DFT results

Compound, Space group, Theory, Result
Ti₂MoIn, "F4̄3m, No. 216", DFT-r2SCAN, magnetic moment 0.10 Bohr magnetons per atom
EuYAl₂O₆, "Pmc2₁, No. 26", DFT-PBE, density 6.13 g/cm^3; formation energy ΔE_cp relative to the most competing phases 29 meV/atom; cohesion energy 6.29 eV/atom; D(E_F) 0.50 per eV per atom